PBE0-D3(BJ) predicts that gaseous [Zn(SH)2]2 has a dipole moment of 0.44 D, a HOMO level of -7.26 eV, a calculated HOMO-LUMO separation of 5.87 eV, a ZPE of 101.0 kJ/mol, an entropy at 298 K and standard pressure of 462 J/(mol K) and a harmonic vibrational frequency of the most intense IR band of 401 cm⁻¹.
r²SCAN predicts that TiSi2 (titanium disilicide) (Fddd) (C54 structure, axes b < a < c, in uniaxial strain normal to (100), lateral lattice held) has a separation of the titanium–silicon neighbours most extended by the load at 0% applied tensile strain of 2.778 Å, a separation of the titanium–silicon neighbours most extended by the load at 1.2% applied tensile strain of 2.813 Å, a separation of the titanium–silicon neighbours most extended by the load at 3% applied tensile strain of 2.866 Å, a separation of the titanium–silicon neighbours most extended by the load at 6% applied tensile strain of 2.959 Å, a separation of the titanium–silicon neighbours most extended by the load at 9% applied tensile strain of 3.058 Å and a separation of the titanium–silicon neighbours most extended by the load at 10.5% applied tensile strain of 3.115 Å.
harmonic transition-state theory on RPBE//rev-vdW-DF2 predicts that the reaction Ta(NH)I3* → Ta(HI)NI2* on N-terminated ε-TaN(10-11) (remark: only an estimate, as no saddle converged; a reactant or product has no intact minimum) has a log10 of the reverse rate coefficient in s⁻¹ at 300 °C of 11.2.
RPBE ΔSCF on r2SCAN+rVV10 geometries predicts that a surface Ir atom (bonded to 9 Ir, and to C of the adsorbate; 0.2 Å above the adsorbate-free surface's top heavy atom; one of 2 alike) beside reacted W(CO)6 (split into C4O4W (on Ir) and 2 × CO (on Ir)) on bare Ir(111) (coverage 0.98 per nm²) (remark: its lab check passed, but had no case like this; other products may be lower) has an Ir 4f7/2 core-level binding energy relative to E_F (calibrated against one experimental peak) of 60.97 eV and a XPS chemical shift of Ir 4f7/2 from the substrate component of 0.16 eV.
LC-ωPBE-D3(BJ)/SMD//B3LYP-D4 gives acid hydrolysis of the Ge–N bond by aqueous H3O⁺ in the Ge(OH)3-NH2 cluster model of an oxidized germanium nitride surface (3 further explicit waters, etchant at 1 mol/L, associative path) (remark: this method missed its lab check) a ΔG‡(25 °C, largest rise from reactants or any earlier minimum) of 47.2 kJ/mol and a log₁₀(k_TST/s⁻¹) per bond (25 °C, [etchant] = 1 M) of 4.5.
r2SCAN + T-matrix and Boltzmann transport predicts that an oxygen dopant on an arsenic site in cubic aluminium arsenide (charge +1, O relaxed off the site, no free-carrier scattering, 1e20 defects/cm³) (remark: this method missed its lab check on dopants that give free carriers; the defect's scattering is probably a little low) has a κ_ph at T = 200 K of 44.3 W/(m·K), a κ_ph at T = 400 K of 26.9 W/(m·K) and a κ_ph at T = 600 K of 20.0 W/(m·K).
HISS gives V_O near the a-HfO2/a-InGaZn4O7 interface (2.9 Å into the amorphous InGaZn4O7 from interface 2, at a site bonded to 1 Ga + 3 Zn) (remark: one site in one model; a lower structure may be missing; the same calculation in HSE06 missed its lab check) an effective correlation energy U (negative for negative-U behavior), charge state +1 of -0.45 eV.
B3LYP-D4/C-PCM with no outer waters gives [Sc(C2H5NO2)(OH)(H2O)4]2+ in water (pentagonal bipyramidal, singlet, ligand bound by 2 carboxyl O, protonated at amine N; ligand, in any protonation state: glycinate) an internuclear distance between the most positively charged H and the O bonded to it of 0.971 Å, a zero-point energy of 504.4 kJ/mol and a coordination number of Sc of 7.
ωB97M-V/SMD//B3LYP-D4 with 12 explicit outer waters predicts that the single-electron reduction of the [NiF2(H2O)4]⁺ cation to its neutral form in water (remark: the method's mean absolute error on like measurements is 0.19 V) has an E° vs SHE of 2.64 V.
transition-state theory on rev-vdW-DF2//r2SCAN+rVV10 gives the reaction [C5H8O2]H* + RuO4 → [C5H8O2]ORuO2(OH)* at a full inhibitor layer of pivalic acid (bound by tBuCOOH + NH2* → C5H9O2* + NH3; 3.4 per nm²) on amorphous Si3N4 surface with 4.3 NH2 nm⁻² and 4.3 NH nm⁻² (1.16 nm² cell, gas at 10 Pa) (remark: not checked against measurements; an unconfirmed saddle; its edge-sharing tetrahedra may be unusually reactive; one patch of a glass that a learned potential made; the slab has a lower form; with estimated vibrations) a log10 of the reverse rate constant in s⁻¹ at 250 °C of -2.8 and a log10 of the fraction of impinging molecules that react at 250 °C of -12.5.
LAK ΔSCF on r2SCAN geometries predicts that an O atom (bonded to 2 Al at 1.74 to 1.79 Å and 1 Ru at 2.11 Å; 2.1 Å into the amorphous Al2O3 from the electrode's outer plane) in a stack of Ru(0001)/amorphous Al2O3/Ru(0001) stack (remark: atoms' shifts narrowly missed their lab check; one small model of the interface; the stack has a lower, rebuilt form; the shift's zero is unsure by a few tenths of an eV) has an oxygen 1s binding energy minus its average over the amorphous Al2O3 region 3 to 5.5 Å away from the metal of -0.94 eV.
r2SCAN+rVV10 gives a gain peak (mostly the antisymmetric C-H stretch of CH3 bonded to Si) in the infrared difference spectrum (after less before, reacting groups only, field normal to the surface, 20 cm-1 line width) of the step O-H* + SiMe3(NMe2) → O-SiMe3* + HNMe2 on OH-functionalized 4H-SiC(0001) with one group per top-layer Si atom (1.0 nm² cell) (remark: an idealized termination; the product may have lower forms) a wave number (harmonic) of 3090 cm⁻¹.
r2SCAN+rVV10 gives Y-substituted wurtzite GaN (8.33% cation-site substitution) ((0001) film at -3% biaxial strain, one quasi-random Ga44Y4N48 cell, lowest unconstrained path found for polarization reversal in 48 formula units) (remark: not checked against measurements) a ferroelectric switching energy barrier of 108.9 meV per formula unit.
HISS predicts that a potassium interstitial defect in quartz (silicon(IV) oxide) (P3_221) (net spin 1 μB at charge 0 and 0 μB at charge -1, in a metastable form at charge 0) (remark: one charge is never the lowest (negative U); such barriers missed their lab check, and real ones can be far lower) has a classical electron trapping barrier from configuration-coordinate potential energy curves, defect charge 0 before capture of 0.11 eV, a non-radiative electron-capture barrier by Marcus theory, starting from charge state 0 of 0.01 eV and an E_b (Marcus), hole capture, q = -1 of 1.57 eV.
r²SCAN gives a lead dopant on a hafnium site in monoclinic hafnium dioxide (P2_1/c) (net spin 0 μB at charge 0 and 1 μB at charge -1) (remark: one charge is never the lowest (negative U); the host also self-traps holes; such values missed their lab check) a luminescence band width at 0 K for capture of a hole by the defect with charge -1 of 0.55 eV.
PBE0-D3(BJ)/SMD//B3LYP-D4 with 12 explicit outer waters predicts that the ionization of [WO(OH)(H2O)4]²⁺ in water to H⁺ and the conjugate base [WO(OH)2(H2O)3]⁺ (remark: the same calculation in ωB97M-V/SMD missed its lab check; the method's mean absolute error on like measurements is 2.2 log units) has a pKa (25 °C) of -0.4.
HSE06 on r2SCAN geometries predicts that an In atom (neighbours O at 2.08, 2.10, 2.17, 2.21 and 2.22 Å; nearest metal Zn at 2.92 Å; 1.98 Å from the defect) at an O vacancy (charge +1; the missing O was bonded to 3 In; nearest metals In at 2.0 Å, In at 2.0 Å, In at 2.3 Å, Zn at 3.4 Å and Zn at 3.5 Å) in amorphous In-Zn-O with In:Zn = 5:1 (remark: a learned potential made the glass; it may ionize in a larger cell; this form is never the stable one in HSE06) has a s contribution to the local spin moment in the PAW sphere of 0.010 electrons, a l = 1 projected spin population in the atom's PAW augmentation sphere of 0.006 electrons and an on-site d spin population (PAW sphere) of 0.004 electrons.
ωB97X-D3(BJ) gives gaseous MoCl3(OMe)⁻ (quartet, anion of: trichloro(methoxo)molybdenum) a Hirshfeld atomic charge of Mo of 0.48 e, a minimum Hirshfeld atomic charge q(Cl) of -0.40 e, a maximum Cl partial atomic charge (Hirshfeld) of -0.36 e, a Hirshfeld charge on the methoxy ligand of -0.30 e, a Hirshfeld spin population on the Mo atom of 2.51 and a minimum Hirshfeld spin population on any Cl atom of 0.11.
CCSD(T)//ωB97X-D3(BJ) gives the gas-phase dissociative electron attachment e⁻ + SeCl4 → SeCl3⁻ + Cl (remark: not checked against measurements) a thermodynamic threshold (T = 0 K) of -2.14 eV.
rev-vdW-DF2 gives AlH2 on Al-terminated gamma-TiAl(110) (remark: some starts fell apart, so it may be short-lived) a shortest Al(adsorbate)–Al(surface) bond length of 2.60 Å, a smallest bond length between Al of the adsorbate and Ti of the surface of 2.65 Å, a smallest bond length between H of the adsorbate and Al of the surface of 1.72 Å and a longest aluminum-hydrogen bond length in the adsorbate of 1.82 Å.
PBE0-D3(BJ)//ωB97X-D3(BJ) predicts that the EI fragmentation Ta(OH)4 + e⁻ → [OH]⁺ + Ta(OH)3 + 2e⁻ (gas phase) (remark: not checked against measurements) has a thermodynamic threshold (T = 0 K) of 17.41 eV.
RPBE on rescaled r2SCAN geometries gives an isolated [100] wire in vacuum, 0.65 nm in diameter, of Al3Ti (titanium trialuminide) (I4/mmm) (D022 structure, 8 atoms per repeat, as Al6Ti2) (remark: this method missed its lab check on elements' work functions) a workfunction ϕ of 3.95 eV.
HISS predicts that a platinum interstitial defect in hexagonal gallium mononitride (net spin 0 μB at charge +4 and 1 μB at charge +3) (remark: one charge is never the lowest (negative U)) has a mass-weighted lattice relaxation ΔQ between the +4 and +3 charge states of 2.33 amu^½ Å and a ΔR_max between charge states +4 and +3 of 0.23 Å.
r²SCAN gives an O atom (bonded to 4 Zn; 3.10 Å from the defect) at an O vacancy holding one H (charge -1; as H on metal; the missing O was bonded to 2 Ga and 1 Zn; nearest metals Ga at 1.7 Å, Zn at 1.8 Å, Ga at 2.5 Å, Zn at 3.1 Å and Zn at 3.3 Å) in amorphous Ga-Zn-O with Ga:Zn = 1:5 (remark: not checked against measurements; a learned potential made the glass; metals trap two of the electrons, and in HSE06 such forms are almost never as stable as charge +1; without the cell's charged background, about 0.2 eV higher per unit of positive charge; with the core hole its sign may differ) an initial-state O 1s core-level binding energy shift relative to the O average in the defect-free film of -0.20 eV and an initial-state O 1s core-level shift (CLS) from the same atom's binding energy in the pristine structure of -0.30 eV.